In experiments on Ga2MgO4 (Fd-3m), the static permittivity is 11.7 (spinel). At the r2SCAN level, spinel Ga₂MgO₄ shows a static dielectric constant ε_0 of 9.6.
According to r2SCAN, BaAl₄S₇ (barium aluminum sulfide) (No. 31) has a static dielectric constant ε_0 of 12.8.
According to r2SCAN+rVV10 and PBEsol, TlGdTe2 (R-3m) has a static dielectric constant ε_0 of 22.0.
According to r2SCAN, BCCl₂NSr₃ (No. 62) has a static dielectric constant ε_0 of 9.7.
At the r2SCAN level, AgZnPS4 (Pna21) shows a static dielectric constant ε_0 of 8.6.
According to r2SCAN and HSE06, Fe₂GeS₄ (No. 62) has a static dielectric constant ε_0 of 11.7.
At the r2SCAN level, tetragonal SiS2 (I-42d) shows a static dielectric constant ε_0 of 7.1.
According to r2SCAN+U and HSE06, MnScF7 (P21) has a static dielectric constant ε_0 of 9.7.
According to r2SCAN+U+rVV10 and HSE06, NH₄VO(PO₄)·H₂O (No. 4) has a static dielectric constant ε_0 of 6.1.
According to r2SCAN and r2SCAN+rVV10, SrAsS3 (P21/c) has a static dielectric constant ε_0 of 9.1.
According to r2SCAN, LaYV2O8 (I-4m2) has a static dielectric constant ε_0 of 12.0.
At the r2SCAN and PBEsol+U level, Ca₆MnN₅ (calcium manganese nitride) (No. 193) shows a static dielectric constant ε_0 of 14.1.
At the r2SCAN and r2SCAN+rVV10 level, AsHgP (No. 156) shows a static dielectric constant ε_0 of 13.8.
At the r2SCAN level, M-O₄TaTb shows a static dielectric constant ε_0 of 18.7.
At the r2SCAN level, Sr2ScInS5 (Cmc21) shows a static dielectric constant ε_0 of 16.3.
At the r2SCAN+U and HSE06 level, La₂CoTi₃O₁₀ (lanthanum cobalt titanium oxide) (No. 119) shows a static dielectric constant ε_0 of 58.8.
At the r2SCAN and r2SCAN+rVV10 level, SrCu₂F₈ (strontium copper fluoride) (No. 12) shows a static dielectric constant ε_0 of 5.9.
According to r2SCAN, CoP₂ (cobalt phosphide) (No. 14) has a static dielectric constant ε_0 of 29.5.
At the r2SCAN level, Ba₃C₃N₃Rh (No. 176) shows a static dielectric constant ε_0 of 13.7.
According to r2SCAN, MgAl₁₀O₁₆ (magnesium aluminum oxide) (No. 160) has a static dielectric constant ε_0 of 8.4.
At the r2SCAN level, Cu₂HgS₃SiTe (No. 8) shows a static dielectric constant ε_0 of 15.6.
According to r2SCAN, Ag2In2GeS6 (Cc) has a static dielectric constant ε_0 of 10.2.
At the r2SCAN level, La₂ScTaO₇ (lanthanum scandium tantalum oxide) (No. 74) shows a static dielectric constant ε_0 of 36.3.
According to r2SCAN and r2SCAN+rVV10, InAsS4 (I-4) has a static dielectric constant ε_0 of 9.1.
According to r2SCAN, TmPO4 (I41/amd) has a static dielectric constant ε_0 of 8.5.
According to r2SCAN+U and HSE06, TiV₇O₁₂ (titanium vanadium oxide) (No. 1) has a static dielectric constant ε_0 of 26.4.
According to r2SCAN and r2SCAN+rVV10, AsCaMgSbSr (No. 36) has a static dielectric constant ε_0 of 15.7.
At the r2SCAN level, PrHo₃S₆ (praseodymium holmium sulfide) (No. 11) shows a static dielectric constant ε_0 of 15.6.
According to r2SCAN, cubic perovskite F₃MgRb has a static dielectric constant ε_0 of 5.8.
At the r2SCAN+U and HSE06 level, CrGeO₆Sb (No. 102) shows a static dielectric constant ε_0 of 11.2.
According to r2SCAN, PtSnS (platinum tin sulfide) (No. 29) has a static dielectric constant ε_0 of 23.3.
At the r2SCAN level, Zn₂TaN₃ (zinc tantalum nitride) (No. 36) shows a static dielectric constant ε_0 of 12.1.